Computed values

Task: estimate the HSE06 + Boltzmann transport with a constant mean free path result for orthorhombic rhodium silicide (Rh5Si3) (Pbam, orthorhombic) (r²SCAN geometry, c < a < b setting) (remark: the same calculation in r2SCAN missed its lab check).
Answer: ordinary low-field Hall coefficient R_H for B ∥ a at 295 K (negative for electrons) 2.42 ×10⁻¹⁰ m³/C, ordinary R_H at 295 K (H ∥ b, low-field limit, negative if electron-like) 1.97 ×10⁻¹⁰ m³/C, low-field ordinary Hall coefficient R_H at 295 K for B ∥ c 0.006 ×10⁻¹⁰ m³/C and orientationally averaged weak-field ordinary Hall coefficient at 295 K 1.47 ×10⁻¹⁰ m³/C

Task: estimate the r2SCAN meta-GGA result for an In atom (bonded to 5 O at 2.04 to 2.40 Å) in amorphous In-Ga-Zn-O (In:Ga:Zn = 5:1:3) (defect-free, melt-quenched sample 4) (remark: such values missed their lab check, which had only other elements; a learned potential made the glass).
Answer: indium-115 quadrupolar coupling C_Q -293 MHz and asymmetry η_Q of the quadrupole coupling tensor 0.39